First-principles data

thermal ALD of Ir on Ir(111) from Ir(CH2CHCH2)3, then O2, then NH3, doses: 10 Pa for 2 s then 100 Pa for 10 s then 100 Pa for 10 s, with 5 s purges
functional: a mean-field microkinetic model on r2SCAN+rVV10//rev-vdW-DF2 (worse than guessing on published processes)
remark: this model missed its lab check; the precursor already loosens a ligand as it lands; the model has no sink for the precursor's carbon, so any that stays limits growth; self-limited growth
net Ir loading per cycle at T = 200 °C: 1.7 atoms/nm²
net Ir loading per cycle at T = 300 °C: 2.4 atoms/nm²